First-principles data

3C-silicon carbide (space group F-43m), Si-site vacancy neighboring C-site O, 3C phase, -1 charge state, spin-1/2 state, near-Cs symmetry by DD-PBE0 on HSE06 geometries -> net spin on all the C atoms 0.95 electrons, net spin on all the O atoms 0.00 electrons, net spin on all the Si atoms 0.05 electrons